With r2SCAN, we obtain for the (111) face of NdMg$_{2}$FeO$_{6}$ (Pc, #7) (remark: may be polar) a surface energy of 1.34 J/m2.
Calculations on the (101) surface of Pt2HfSi (Pnma) with r2SCAN yield a work function of 3.85 eV.
Calculations on ScTi$_{3}$N$_{4}$ (Cmmm, #65) with r2SCAN yield a bulk modulus of 274 GPa.
With r2SCAN, we obtain for KGa3 (I-4m2) a formation energy of -0.23 eV/atom.
With r2SCAN, we obtain for AgAlGeSe$_{4}$ (I$\bar{4}$, #82) a shear modulus of 19 GPa and a Young's modulus of 47 GPa.
With HSE06, with r²SCAN's spin-orbit correction, we obtain for LiNbO$_{2}$ (P6$_{3}$/mmc, #194) a calculated band gap in the cell of 2.36 eV.
With r2SCAN, we obtain for Cr3P (I-4) a magnetic moment of 0.00 μB/atom.
With r²SCAN+U, we obtain for NaLiFe$_{2}$Si$_{4}$O$_{12}$ (C2, #5) a formation energy of -2.67 eV/atom.
With r²SCAN+rVV10, we obtain for the (102) face of chalcopyrite ZnGeSb$_{2}$ (I$\bar{4}$2d, #122) a surface energy of 0.73 J/m2.
Calculations on Ta3Mo2Os (P-3m1) with r2SCAN yield a density of 15.65 g/cm³, an energy above competing phases of 0 meV/atom, a cohesive energy of 7.58 eV/atom and a states at Fermi level of 0.55 per eV per atom.
Calculations on the (151) face of Zr$_{2}$CuGe$_{4}$ (Cmcm, #63) with r2SCAN yield a surface energy of 1.52 J/m2.
With r2SCAN, we obtain for KZnAsO$_{4}$ (I$\bar{4}$, #82) a magnetic moment of 0.00 μB/atom.
Calculations on ZrCo$_{6}$Ge$_{6}$ (P6/mmm, #191) with r2SCAN yield a density of 8.72 g/cm³, an energy above competing phases of 60 meV/atom, a cohesive energy of 4.59 eV/atom and a states at Fermi level of 0.52 per eV per atom. Experiment gives ZrCo6Ge6 (P6/mmm) a density of 8.45 g/cm³.
With r2SCAN, we obtain for hexagonal MnNiGe (P6$_{3}$/mmc, #194) a lead of the lowest order, collinear or not, over parallel spins of 17 meV per magnetic atom.
With the RPA on a reaction (on r²SCAN's orbitals, with some energies from r²SCAN), we obtain for Bi$_{3}$ScO$_{6}$ (R$\bar{3}$, #148) (remark: from its rivals) a mean voltage with Li down to 1.5 V by the RPA of 2.03 V.
With HSE06, we obtain for CaAg$_{2}$Cd$_{9}$ (I4$_{1}$/amd, #141) a calculated band gap of 0.00 eV.